First-principles data

crystal, space group, case, method, remark, result, measured
Hf3ZrO8, Pmm2, -, r²SCAN+rVV10, doubtful, hole effective mass mh* harmonically averaged over directions 1.290 m_0, -
Ga6AlP3As4, R3m, +1% equibiaxial strain in (0001), RPBE, -, hole effective mass mh* harmonically averaged over directions 0.193 m_0, -
Li2PbGeS4, I-4, "under biaxial strain of -3% in the (001) plane, other dimensions fixed", DFT (PBEsol), -, hole effective mass mh* harmonically averaged over directions 0.912 m_0; average in-plane stress (σxx + σyy)/2 (tensile > 0) -2.429 GPa, -
Ca2BrI3, P3m1, -, BLYP+D3, -, hole effective mass mh* harmonically averaged over directions 0.762 m_0, -
wurtzite cadmium sulfide, -, shear strain of +4.5% between the [11-20] and [0001] directions, r2SCAN meta-GGA, -, hole effective mass mh* harmonically averaged over directions 0.416 m_0; strain energy 2.367 meV per atom; shear stress component 0.664 GPa, unstrained CdS (P63mc): hole mass 0.8 m_e (300 K)
PI3, P63, -, r²SCAN+D3(BJ), -, hole effective mass mh* harmonically averaged over directions 1.833 m_0; polycrystalline shear modulus in the Voigt-Reuss-Hill approximation 5.51 GPa; isotropic Young's modulus in the Voigt–Reuss–Hill (VRH) scheme 13.47 GPa; elastic constant C11 17.47 GPa; elastic constant C12 4.17 GPa, -
GeSi2N4, Pm, +3% equibiaxial strain in (001), GFN1-xTB (tight binding), -, hole effective mass mh* harmonically averaged over directions 1.912 m_0; strain energy 17.63 meV per atom; average in-plane stress (σxx + σyy)/2 (tensile > 0) 7.897 GPa, -
In3Se2S, Cm, -, PBE+D3(BJ), -, hole effective mass mh* harmonically averaged over directions 0.154 m_0, -